DFT results

Calculations on Ba/Nb co-doped orthorhombic Pbcn HfO$_2$ with 6.25% Ba and 12.5% Nb on the cation sites (fully relaxed Hf$_{26}$Nb$_4$Ba$_2$O$_{64}$ supercell, one special quasi-random structure) with r2SCAN+rVV10 (remark: not checked against measurements) yield a minimum pseudocubic lattice parameter of 4.937 Å, a b$_{pc}$ (a$_{pc}$ ≤ b$_{pc}$ ≤ c$_{pc}$) of 5.224 Å and a largest pseudocubic lattice parameter of 5.669 Å. Calculations on strontium-doped HfO$_2$ in the polar Pca2_1 phase, Sr on 6.25% of cation sites with compensating V_O on 3.12% of O sites (ε$_{xx}$ = ε$_{yy}$ = -2% referred to the polar phase's (001) plane, this phase's own lowest-energy orientation, one SQS realization, Hf$_{30}$Sr$_2$O$_{62}$) with r2SCAN+rVV10 (remark: not checked against measurements) yield a minimum pseudocubic lattice parameter of 4.921 Å, a b$_{pc}$ (a$_{pc}$ ≤ b$_{pc}$ ≤ c$_{pc}$) of 5.153 Å and a largest pseudocubic lattice parameter of 5.281 Å. Calculations on antipolar Pbca-HfO$_2$ with 6.25% of the host cations replaced by lutetium and 1.56% of the oxygen sites left vacant to compensate (ε$_{xx}$ = ε$_{yy}$ = -2% referred to the polar phase's (001) plane, this phase's own lowest-energy orientation, one SQS realization, Hf$_{30}$Lu$_2$O$_{63}$) with PBEsol (remark: not checked against measurements) yield a minimum pseudocubic lattice parameter of 4.928 Å, a b$_{pc}$ (a$_{pc}$ ≤ b$_{pc}$ ≤ c$_{pc}$) of 5.131 Å and a largest pseudocubic lattice parameter of 5.237 Å. Calculations on antipolar Pbca-Hf$_{0.5}$Zr$_{0.5}$O$_2$ with 3.12% of the host cations replaced by strontium and 1.56% of the oxygen sites left vacant to compensate (ε$_{xx}$ = ε$_{yy}$ = +3% referred to the polar phase's (111) plane, this phase's own lowest-energy orientation, one SQS realization, Zr$_{16}$Hf$_{15}$SrO$_{63}$) with r2SCAN (remark: not checked against measurements) yield a minimum pseudocubic lattice parameter of 5.124 Å, a b$_{pc}$ (a$_{pc}$ ≤ b$_{pc}$ ≤ c$_{pc}$) of 5.160 Å and a largest pseudocubic lattice parameter of 5.329 Å.